Relaxed structures from a DFT study of P on Ge's site at the 90° Shockley partial in Ge (Fd-3m)

They can include metastable forms and reference structures, such as a clean host or a free molecule. Learned potentials proposed many of the starting structures, and made any amorphous part.

The defect in the dipole's cell (Ge575P, charge +1), relaxed in r2SCAN:
576
Lattice="19.6666 -19.7399 -0.006 21.9507 19.7399 -0.0039 0 0 16.0607" pbc="T T T"
Ge 24.106 -13.558 0.039
Ge 19.5 -12.735 0.038
Ge 26.372 -12.688 0.027
Ge 12.458 -10.276 0.037
Ge 19.464 -10.273 -0.007
Ge 14.798 -9.445 0
Ge 27.412 9.462 -0.004
Ge 29.755 10.281 0.028
Ge 15.837 12.699 0.034
Ge 22.71 12.748 0.039
Ge 18.102 13.571 0.041
Ge 25.022 13.569 0.049
Ge 21.937 -16.855 0.102
Ge 17.284 -16.018 0.088
Ge 17.188 -13.557 0.051
Ge 7.802 -6.95 0.052
Ge 10.131 -6.04 0.05
Ge 10.119 -3.517 0.072
Ge 33.168 -3.011 0.104
Ge 5.275 -2.869 0.116
Ge 36.922 2.875 0.111
Ge 9.038 3.029 0.116
Ge 32.067 3.539 0.062
Ge 4.539 3.73 0.102
Ge 32.081 6.056 0.056
Ge 34.412 6.96 0.055
Ge 18.002 16.024 0.099
Ge 24.919 16.03 0.095
Ge 20.272 16.866 0.104
Ge 39.625 -0.412 0.195
Ge 2.584 0.424 0.204
Ge 4.939 -0.409 0.27
Ge 37.267 0.419 0.268
Ge 32.718 -0.631 0.549
Ge 9.486 0.651 0.549
Ge 30.344 -0.658 1.492
Ge 11.862 0.668 1.491
Ge 16.447 -0.413 1.761
Ge 23.398 -0.404 1.822
Ge 18.808 0.416 1.823
Ge 25.758 0.424 1.76
Ge 29.775 -10.225 1.934
Ge 32.087 -7.09 1.929
Ge 25.228 -6.988 1.938
Ge 20.666 -6.161 1.94
Ge 27.529 -6.185 1.914
Ge 20.775 -3.699 1.897
Ge 27.587 -3.745 1.874
Ge 13.73 -3.626 1.898
Ge 29.901 -3.04 1.86
Ge 16.134 -2.862 1.89
Ge 23.108 -2.856 1.886
Ge 19.102 2.867 1.884
Ge 26.073 2.873 1.889
Ge 12.308 3.049 1.862
Ge 28.473 3.643 1.9
Ge 21.436 3.711 1.894
Ge 14.621 3.755 1.875
Ge 14.678 6.195 1.917
Ge 21.542 6.173 1.939
Ge 16.979 6.999 1.941
Ge 10.12 7.101 1.935
Ge 12.432 10.236 1.939
Ge 22.957 -12.731 2.04
Ge 15.974 -10.268 2.012
Ge 22.918 -10.275 1.993
Ge 18.303 -9.451 1.996
Ge 11.29 -9.418 2.045
Ge 25.209 -9.433 1.979
Ge 18.336 -6.986 1.951
Ge 11.305 -6.908 2.046
Ge 34.356 -6.242 2.038
Ge 13.664 -6.112 1.959
Ge 28.543 6.127 1.957
Ge 7.85 6.257 2.047
Ge 30.901 6.926 2.046
Ge 23.871 7 1.95
Ge 16.999 9.444 1.984
Ge 30.921 9.435 2.042
Ge 23.906 9.465 1.995
Ge 19.29 10.287 1.995
Ge 26.235 10.284 2.009
Ge 19.252 12.743 2.043
Ge 26.212 12.756 2.05
Ge 18.474 -16.848 2.109
Ge 20.767 -16.017 2.099
Ge 13.674 -13.58 2.071
Ge 20.664 -13.561 2.052
Ge 15.999 -12.74 2.052
Ge 6.588 -6.148 2.067
Ge 34.297 -3.808 2.103
Ge 6.508 -3.672 2.108
Ge 36.521 -2.886 2.112
Ge 8.826 -2.768 2.12
Ge 33.39 2.776 2.11
Ge 5.685 2.896 2.121
Ge 35.702 3.686 2.105
Ge 7.908 3.825 2.112
Ge 21.545 13.572 2.053
Ge 21.437 16.029 2.104
Ge 23.728 16.859 2.111
Ge 1.469 -0.417 2.204
Ge 40.737 0.43 2.197
Ge 36.161 -0.435 2.299
Ge 6.048 0.444 2.301
Ge 8.429 -0.325 2.486
Ge 33.783 0.337 2.484
Ge 12.929 -0.31 3.573
Ge 29.274 0.321 3.571
Ge 26.877 -0.417 3.741
Ge 15.328 0.426 3.744
Ge 19.926 -0.417 3.837
Ge 22.279 0.43 3.836
Ge 28.629 -9.444 3.944
Ge 28.63 -7.025 3.926
Ge 30.946 -6.323 3.925
Ge 24.116 -6.146 3.94
Ge 30.951 -3.922 3.892
Ge 17.283 -3.696 3.904
Ge 24.219 -3.687 3.897
Ge 19.643 -2.872 3.901
Ge 26.537 -2.862 3.872
Ge 12.56 -2.76 3.897
Ge 29.648 2.77 3.893
Ge 15.672 2.872 3.874
Ge 22.565 2.884 3.9
Ge 17.992 3.698 3.898
Ge 24.923 3.711 3.901
Ge 11.258 3.932 3.895
Ge 18.092 6.157 3.942
Ge 11.262 6.334 3.931
Ge 13.577 7.036 3.929
Ge 13.578 9.455 3.949
Ge 26.372 -12.689 4.042
Ge 19.465 -10.273 4.008
Ge 26.339 -10.255 3.992
Ge 14.797 -9.444 4.014
Ge 21.776 -9.445 3.995
Ge 14.826 -6.96 3.971
Ge 21.806 -6.985 3.953
Ge 17.18 -6.162 3.954
Ge 25.027 6.176 3.952
Ge 20.401 6.997 3.953
Ge 27.379 6.978 3.967
Ge 20.433 9.458 3.997
Ge 27.412 9.461 4.012
Ge 15.867 10.268 3.995
Ge 22.744 10.285 4.008
Ge 29.751 10.294 4.047
Ge 15.835 12.703 4.047
Ge 21.93 -16.856 4.118
Ge 17.288 -16.016 4.11
Ge 17.187 -13.556 4.065
Ge 24.105 -13.558 4.054
Ge 19.499 -12.734 4.053
Ge 12.458 -10.277 4.05
Ge 7.8 -6.943 4.071
Ge 10.132 -6.038 4.065
Ge 10.12 -3.516 4.088
Ge 33.169 -3.016 4.126
Ge 5.275 -2.871 4.131
Ge 36.934 2.878 4.126
Ge 9.039 3.029 4.13
Ge 32.084 3.53 4.084
Ge 4.535 3.729 4.117
Ge 32.08 6.052 4.06
Ge 34.41 6.96 4.066
Ge 22.71 12.747 4.054
Ge 18.103 13.569 4.057
Ge 25.022 13.569 4.064
Ge 18.003 16.021 4.114
Ge 24.918 16.03 4.111
Ge 20.272 16.866 4.12
Ge 39.626 -0.413 4.212
Ge 2.581 0.423 4.219
Ge 4.938 -0.41 4.285
Ge 37.271 0.419 4.281
Ge 32.72 -0.638 4.561
Ge 9.486 0.651 4.564
Ge 30.344 -0.658 5.499
Ge 11.862 0.668 5.506
Ge 16.448 -0.413 5.777
Ge 23.398 -0.404 5.837
Ge 18.809 0.416 5.84
Ge 25.758 0.425 5.773
Ge 29.775 -10.225 5.949
Ge 32.087 -7.089 5.944
Ge 27.529 -6.184 5.929
Ge 20.775 -3.699 5.913
Ge 27.588 -3.745 5.888
Ge 13.73 -3.626 5.913
Ge 29.9 -3.038 5.874
Ge 16.134 -2.862 5.906
Ge 23.108 -2.856 5.9
Ge 19.102 2.867 5.903
Ge 26.074 2.873 5.901
Ge 12.308 3.049 5.877
Ge 28.473 3.644 5.902
Ge 21.436 3.711 5.913
Ge 14.621 3.755 5.89
Ge 14.678 6.195 5.932
Ge 15.974 -10.268 6.025
Ge 22.918 -10.275 6.008
Ge 18.303 -9.451 6.011
Ge 25.209 -9.433 5.995
Ge 18.336 -6.986 5.966
Ge 25.229 -6.988 5.953
Ge 20.666 -6.161 5.955
Ge 13.664 -6.112 5.974
Ge 28.543 6.128 5.968
Ge 21.541 6.173 5.956
Ge 30.901 6.927 6.048
Ge 16.978 6.999 5.955
Ge 23.871 7 5.965
Ge 10.12 7.101 5.95
Ge 16.999 9.445 5.997
Ge 23.906 9.465 6.011
Ge 12.432 10.236 5.955
Ge 19.289 10.287 6.01
Ge 26.235 10.284 6.023
Ge 18.471 -16.848 6.13
Ge 20.765 -16.017 6.119
Ge 13.674 -13.581 6.08
Ge 20.664 -13.561 6.066
Ge 15.999 -12.74 6.065
Ge 22.957 -12.731 6.055
Ge 11.29 -9.417 6.058
Ge 11.305 -6.908 6.06
Ge 34.357 -6.244 6.055
Ge 6.587 -6.148 6.086
Ge 34.299 -3.811 6.121
Ge 6.508 -3.671 6.126
Ge 36.522 -2.886 6.127
Ge 8.826 -2.768 6.135
Ge 33.387 2.776 6.143
Ge 5.686 2.896 6.134
Ge 35.7 3.685 6.118
Ge 7.908 3.825 6.125
Ge 7.85 6.257 6.061
Ge 30.921 9.435 6.054
Ge 19.251 12.743 6.059
Ge 26.211 12.756 6.065
Ge 21.544 13.573 6.068
Ge 21.436 16.029 6.119
Ge 23.727 16.859 6.127
Ge 1.469 -0.417 6.221
Ge 40.736 0.43 6.214
Ge 36.162 -0.435 6.311
Ge 6.048 0.444 6.315
Ge 8.429 -0.325 6.501
Ge 33.783 0.335 6.496
Ge 12.928 -0.31 7.589
Ge 29.275 0.318 7.58
Ge 26.877 -0.417 7.754
Ge 15.327 0.426 7.76
Ge 28.632 -7.023 7.941
Ge 30.948 -6.32 7.94
Ge 30.954 -3.917 7.906
Ge 17.283 -3.696 7.92
Ge 24.219 -3.687 7.911
Ge 19.644 -2.872 7.916
Ge 26.537 -2.862 7.886
Ge 12.559 -2.761 7.913
Ge 19.928 -0.417 7.854
Ge 22.282 0.43 7.852
Ge 29.642 2.768 7.897
Ge 15.67 2.872 7.889
Ge 22.57 2.884 7.919
Ge 17.988 3.698 7.913
Ge 24.933 3.711 7.918
Ge 11.258 3.932 7.91
Ge 11.262 6.334 7.946
Ge 13.577 7.036 7.944
Ge 19.464 -10.273 8.023
Ge 26.34 -10.254 8.006
Ge 14.798 -9.444 8.028
Ge 21.775 -9.445 8.01
Ge 28.63 -9.442 7.959
Ge 14.826 -6.96 7.986
Ge 21.806 -6.985 7.968
Ge 17.18 -6.163 7.969
Ge 24.116 -6.146 7.955
Ge 18.091 6.158 7.957
Ge 25.026 6.177 7.968
Ge 20.401 6.997 7.968
Ge 27.377 6.98 7.976
Ge 13.579 9.454 7.964
Ge 20.432 9.458 8.012
Ge 27.412 9.462 8.027
Ge 15.868 10.265 8.01
Ge 22.743 10.286 8.023
Ge 21.937 -16.855 8.131
Ge 17.278 -16.018 8.132
Ge 17.188 -13.557 8.078
Ge 24.106 -13.557 8.069
Ge 19.5 -12.735 8.068
Ge 26.373 -12.688 8.057
Ge 12.458 -10.276 8.063
Ge 7.801 -6.948 8.09
Ge 10.131 -6.04 8.081
Ge 10.12 -3.516 8.103
Ge 33.173 -3.011 8.144
Ge 5.275 -2.869 8.146
Ge 36.915 2.876 8.145
Ge 9.039 3.029 8.145
Ge 32.066 3.543 8.104
Ge 4.54 3.73 8.131
Ge 32.08 6.059 8.064
Ge 34.412 6.961 8.076
Ge 29.754 10.283 8.065
Ge 15.837 12.7 8.062
Ge 22.71 12.748 8.069
Ge 18.102 13.571 8.074
Ge 25.022 13.569 8.079
Ge 18.001 16.025 8.132
Ge 24.919 16.03 8.125
Ge 20.271 16.867 8.136
Ge 39.623 -0.412 8.229
Ge 2.584 0.424 8.234
Ge 4.94 -0.409 8.3
Ge 37.265 0.419 8.297
Ge 32.724 -0.629 8.576
Ge 9.485 0.651 8.579
Ge 30.351 -0.66 9.505
Ge 11.862 0.668 9.521
Ge 16.446 -0.413 9.792
Ge 25.764 0.425 9.788
Ge 27.53 -6.184 9.944
Ge 20.776 -3.699 9.928
Ge 27.589 -3.744 9.902
Ge 13.729 -3.628 9.929
Ge 29.902 -3.04 9.89
Ge 16.133 -2.863 9.921
Ge 23.11 -2.856 9.916
Ge 23.4 -0.404 9.854
Ge 18.807 0.415 9.854
Ge 19.099 2.868 9.917
Ge 26.08 2.872 9.927
Ge 12.307 3.049 9.893
Ge 21.432 3.712 9.927
Ge 28.49 3.654 9.908
Ge 14.62 3.755 9.905
Ge 14.678 6.195 9.948
Ge 15.974 -10.267 10.04
Ge 22.919 -10.274 10.023
Ge 29.775 -10.225 9.964
Ge 18.304 -9.451 10.026
Ge 25.21 -9.432 10.01
Ge 32.087 -7.09 9.959
Ge 18.336 -6.986 9.982
Ge 25.229 -6.987 9.968
Ge 20.666 -6.161 9.971
Ge 13.664 -6.114 9.989
Ge 28.535 6.133 9.982
Ge 21.541 6.173 9.971
Ge 16.978 6.999 9.97
Ge 23.87 7.001 9.98
Ge 10.12 7.101 9.965
Ge 16.999 9.444 10.013
Ge 23.905 9.466 10.026
Ge 12.432 10.235 9.969
Ge 19.289 10.287 10.025
Ge 26.234 10.284 10.039
Ge 18.483 -16.847 10.139
Ge 20.774 -16.016 10.13
Ge 13.681 -13.576 10.09
Ge 20.665 -13.56 10.081
Ge 16.007 -12.739 10.08
Ge 22.958 -12.73 10.07
Ge 11.29 -9.421 10.072
Ge 11.304 -6.909 10.076
Ge 34.359 -6.249 10.07
Ge 6.586 -6.145 10.1
Ge 34.3 -3.817 10.134
Ge 6.507 -3.67 10.14
Ge 36.517 -2.88 10.145
Ge 5.687 2.896 10.15
Ge 7.909 3.825 10.141
Ge 7.85 6.257 10.076
Ge 30.897 6.905 10.056
Ge 30.925 9.427 10.081
Ge 19.252 12.743 10.073
Ge 26.211 12.756 10.081
Ge 21.545 13.572 10.083
Ge 21.438 16.029 10.134
Ge 23.728 16.858 10.142
Ge 8.825 -2.767 10.15
Ge 1.472 -0.418 10.235
Ge 40.741 0.43 10.227
Ge 33.357 2.792 10.177
Ge 35.699 3.694 10.154
Ge 36.153 -0.423 10.332
Ge 6.049 0.445 10.331
Ge 8.43 -0.324 10.517
Ge 33.758 0.333 10.539
Ge 12.928 -0.31 11.603
Ge 29.31 0.317 11.593
Ge 26.887 -0.404 11.771
Ge 15.326 0.426 11.775
Ge 30.949 -3.925 11.922
Ge 17.28 -3.699 11.935
Ge 24.223 -3.683 11.927
Ge 19.642 -2.874 11.931
Ge 26.545 -2.857 11.902
Ge 12.559 -2.76 11.928
Ge 19.925 -0.419 11.868
Ge 22.279 0.429 11.867
Ge 29.658 2.785 11.924
Ge 15.67 2.872 11.904
Ge 22.564 2.883 11.931
Ge 17.988 3.698 11.928
Ge 24.925 3.713 11.932
Ge 11.257 3.933 11.925
Ge 19.466 -10.271 12.038
Ge 26.339 -10.255 12.022
Ge 14.794 -9.455 12.044
Ge 21.778 -9.443 12.025
Ge 28.629 -9.445 11.974
Ge 14.822 -6.967 12.001
Ge 21.808 -6.983 11.983
Ge 28.63 -7.026 11.956
Ge 30.946 -6.327 11.955
Ge 17.178 -6.167 11.984
Ge 24.119 -6.143 11.97
Ge 18.091 6.157 11.973
Ge 25.025 6.178 11.983
Ge 11.261 6.334 11.961
Ge 13.577 7.036 11.96
Ge 20.4 6.998 11.983
Ge 27.377 6.979 11.998
Ge 13.578 9.455 11.979
Ge 20.432 9.458 12.027
Ge 27.411 9.462 12.042
Ge 15.868 10.265 12.026
Ge 22.743 10.286 12.039
Ge 21.937 -16.855 12.147
Ge 17.302 -16.013 12.139
Ge 17.192 -13.553 12.095
Ge 24.106 -13.558 12.084
Ge 19.503 -12.732 12.083
Ge 26.372 -12.689 12.073
Ge 12.447 -10.285 12.081
Ge 7.8 -6.943 12.102
Ge 10.131 -6.039 12.096
Ge 10.119 -3.515 12.118
P 32.094 3.547 12.111
Ge 4.54 3.729 12.147
Ge 32.084 6.033 12.085
Ge 34.429 6.94 12.095
Ge 29.751 10.291 12.078
Ge 15.837 12.699 12.078
Ge 22.71 12.748 12.084
Ge 18.103 13.571 12.087
Ge 25.022 13.569 12.094
Ge 18.002 16.025 12.145
Ge 24.919 16.03 12.141
Ge 33.17 -3.03 12.156
Ge 5.275 -2.869 12.162
Ge 39.63 -0.413 12.241
Ge 2.584 0.424 12.249
Ge 36.95 2.878 12.152
Ge 9.039 3.03 12.161
Ge 20.273 16.865 12.15
Ge 4.94 -0.408 12.315
Ge 37.276 0.42 12.31
Ge 32.709 -0.658 12.6
Ge 9.486 0.652 12.595
Ge 30.341 -0.666 13.541
Ge 11.862 0.668 13.536
Ge 16.446 -0.413 13.807
Ge 25.763 0.424 13.805
Ge 20.776 -3.699 13.942
Ge 27.584 -3.747 13.919
Ge 13.729 -3.628 13.943
Ge 29.897 -3.047 13.905
Ge 16.133 -2.863 13.936
Ge 23.11 -2.856 13.93
Ge 23.399 -0.404 13.866
Ge 18.807 0.415 13.869
Ge 19.099 2.867 13.932
Ge 26.083 2.871 13.923
Ge 12.307 3.049 13.908
Ge 21.432 3.712 13.942
Ge 14.62 3.755 13.921
Ge 22.918 -10.275 14.038
Ge 29.775 -10.225 13.98
Ge 18.305 -9.451 14.041
Ge 25.209 -9.433 14.025
Ge 32.087 -7.09 13.975
Ge 18.336 -6.986 13.997
Ge 25.228 -6.988 13.983
Ge 20.667 -6.16 13.985
Ge 27.529 -6.186 13.959
Ge 13.664 -6.114 14.004
Ge 28.494 3.655 13.955
Ge 28.537 6.134 14.003
Ge 14.678 6.195 13.963
Ge 21.541 6.173 13.985
Ge 16.978 6.999 13.986
Ge 23.87 7.001 13.996
Ge 10.12 7.101 13.981
Ge 16.999 9.444 14.029
Ge 23.905 9.466 14.041
Ge 12.432 10.235 13.985
Ge 19.289 10.288 14.04
Ge 20.774 -16.016 14.147
Ge 13.681 -13.575 14.121
Ge 20.665 -13.56 14.097
Ge 16.007 -12.738 14.097
Ge 22.958 -12.73 14.086
Ge 15.974 -10.267 14.058
Ge 11.29 -9.421 14.091
Ge 11.304 -6.909 14.09
Ge 34.359 -6.249 14.086
Ge 6.586 -6.146 14.115
Ge 33.381 2.797 14.149
Ge 35.715 3.695 14.13
Ge 7.85 6.257 14.092
Ge 30.901 6.898 14.095
Ge 30.927 9.422 14.075
Ge 26.234 10.284 14.055
Ge 19.251 12.744 14.088
Ge 26.211 12.756 14.096
Ge 21.544 13.572 14.099
Ge 21.437 16.029 14.149
Ge 18.483 -16.848 14.156
Ge 34.302 -3.817 14.152
Ge 6.507 -3.67 14.155
Ge 36.521 -2.882 14.156
Ge 8.825 -2.767 14.165
Ge 40.74 0.429 14.243
Ge 5.687 2.896 14.165
Ge 7.909 3.825 14.157
Ge 23.728 16.858 14.157
Ge 1.472 -0.418 14.251
Ge 36.163 -0.426 14.339
Ge 6.049 0.445 14.347
Ge 8.43 -0.324 14.532
Ge 33.773 0.338 14.518
Ge 12.928 -0.31 15.618
Ge 29.274 0.315 15.62
Ge 26.876 -0.418 15.789
Ge 15.326 0.426 15.79
Ge 30.951 -3.921 15.938
Ge 17.283 -3.696 15.95
Ge 24.218 -3.688 15.942
Ge 19.644 -2.872 15.946
Ge 26.536 -2.864 15.918
Ge 12.559 -2.761 15.943
Ge 19.927 -0.417 15.882
Ge 22.282 0.43 15.881
Ge 29.641 2.763 15.95
Ge 15.67 2.872 15.919
Ge 22.571 2.884 15.942
Ge 17.988 3.698 15.943
Ge 24.935 3.711 15.944
Ge 11.257 3.932 15.941
Ge 26.34 -10.254 16.037
Ge 21.775 -9.446 16.041
Ge 28.63 -9.443 15.989
Ge 14.826 -6.96 16.017
Ge 21.805 -6.985 15.998
Ge 28.631 -7.024 15.971
Ge 30.946 -6.323 15.971
Ge 17.18 -6.163 15.999
Ge 24.116 -6.147 15.986
Ge 18.091 6.157 15.988
Ge 25.027 6.177 15.997
Ge 11.262 6.334 15.976
Ge 13.577 7.036 15.975
Ge 20.401 6.997 15.998
Ge 27.378 6.979 16.019
Ge 13.578 9.454 15.995
Ge 20.432 9.458 16.042
Ge 15.868 10.265 16.042
Ge 22.743 10.286 16.054
